DFT results

[r²SCAN] Sc3AgGa2 in P-3m1, (11-20) surface: WF = 3.96 eV
[r2SCAN+rVV10] inverse perovskite La₃InN (111) surface: WF = 3.29 eV